Computed values

PdCr₂Se₆ [#162], external pressure of 2 GPa by vdW-DF2 => electronic DOS in a window of about ±0.2 eV centered on the Fermi energy 0.455 states/eV per atom, spin polarisation of the electronic states near the Fermi level 53.10 %, maximum site-projected spin moment 2.486 μB
ZrHf₂N₂ [#160] by LAK => electronic DOS in a window of about ±0.2 eV centered on the Fermi energy 0.264 states/eV per atom
CoSrSb [#194] by PBEsol+SOC (remark: doubtful) => electronic DOS in a window of about ±0.2 eV centered on the Fermi energy 1.105 states/eV per atom
RuCaBa₂Se₆ [#87], +1.2% biaxial strain parallel to (001) by SOGGA => electronic DOS in a window of about ±0.2 eV centered on the Fermi energy 0.702 states/eV per atom, spin polarisation of the electronic states near the Fermi level -27.08 %, maximum site-projected spin moment 0.418 μB